First-principles data

At the r2SCAN meta-GGA level, O4SiSn (#13) shows an elastic Debye temperature θ_D of 737.5 K. At the DFT-LDA level, Rb2PoCl6 (Fm-3m) shows a conduction-band effective mass of 0.43 m₀. According to r2SCAN meta-GGA, Ti2C (P-3m1) has an average volume per atom of 13.3 Å³ per atom. At the HSE06 hybrid DFT level, HfN4Ti2V (#156) shows a calculated band-gap energy of 0.00 eV. According to r2SCAN meta-GGA, BaCuSi2 (#166) (remark: doubtful) has an average Fermi velocity of 6.202 10⁵ m/s. At the PET-MAD-S 1.6 (machine-learned potential) level, GeN2Sn (#122) (keeping the ZnGeN2 lattice) shows a min. optical phonon freq. at Γ (imag. as negative) of -299.1 cm^-1. According to HSE06 hybrid DFT, AuKS3 (#15) has a calculated lowest direct bandgap of 2.990 eV. According to DFT (PBEsol), Ba2O9SrW2 (#166) (shear strain of +3.38% between the [1-100] and [0001] directions) has a min. optical phonon freq. at Γ (imag. as negative) of -31.65 cm^-1, an average electronic part of the relative permittivity of 4.932 and a long-wavelength index of refraction (isotropic average) of 2.221. According to r2SCAN meta-GGA, CaCd2Li2Te4 (#12) has an avg. NN distance at the Li site (10 neighbors) of 3.673 Å. According to HSE06 hybrid DFT, LuPb (#63) (keeping the ScPb lattice) has a calculated band-gap energy of 0.00 eV. At the vdW-DF level, Cl6LiNa2Rh (#146) shows an E_form of -1.60 eV per atom. According to DFT-LDA, B2NP (#26) has an E_form of -0.57 eV per atom. At the BEEF-vdW level, Ge2HfZr (#166) (keeping the HfTiGe2 lattice) shows a near-Fermi-level density of states (DOS, window half-width ≈ 0.2 eV) of 0.232 states/eV per atom and an average Fermi velocity of 4.771 10⁵ m/s. According to r2SCAN meta-GGA, Cl3I3La2 (#174) has an E_form of -2.35 eV per atom. According to DFT (PBEsol), Al2PAs (Pmc21) has an E_form of -0.50 eV per atom. According to DFT (PBEsol), Ti4Co7Ni (P2/m) (at 20 GPa) has a near-Fermi-level density of states (DOS, window half-width ≈ 0.4 eV) of 1.251 states/eV per atom. At the HSEsol level, Au2Cl2CsF4Rb (#8) shows a calculated band-gap energy of 2.60 eV. According to BLYP, C4MoSiV2 (#156) has an average volume per atom of 12.2 Å³ per atom. According to HSE06 hybrid DFT, NbMoSi4 (C2/m) has a near-Fermi-level density of states (DOS, window half-width ≈ 0.2 eV) of 0.226 states/eV per atom, a polycrystalline shear modulus in the Voigt-Reuss-Hill approximation of 163.2 GPa, a Young's modulus (Voigt–Reuss–Hill average) of 387.5 GPa, a Poisson's ratio (Hill) of 0.187, a polycrystalline longitudinal elastic wave velocity v_l of 8.397 km/s and a v_t (polycrystal) of 5.210 km/s. According to HSE06 hybrid DFT, C2GeSi (#115) ((001) plane strained biaxially by +2.4%, remaining dimensions unchanged) has a calculated lowest direct bandgap of 2.583 eV. At the HLE17 level, kawazulite (Bi2SeTe2) (shear strain of +3.6% between the [11-20] and [1-100] directions) shows a calculated band-gap energy of 0.69 eV. When unstrained Bi2SeTe2 (R-3m) is measured, the band gap is 0.3 eV. According to MACE-MPA-0 (machine-learned potential), Pt2AgCu3 (P4/mmm) has a C44 of 82.94 GPa, a Poisson's ratio (Hill) of 0.337, a polycrystalline longitudinal elastic wave velocity v_l of 3.995 km/s, a v_t (polycrystal) of 1.980 km/s and an elastic Debye temperature θ_D of 272.9 K. According to r2SCAN meta-GGA, Hf4InN2Zn (#187) has an average volume per atom of 16.1 Å³ per atom. According to DFT-LDA, S3Se2TeZn6 (#156) (ε_biax = +1.5% in the (0001) plane) has an E_strain of 4.267 meV per atom and a half-trace of the in-plane stress tensor (compression negative) of 2.077 GPa.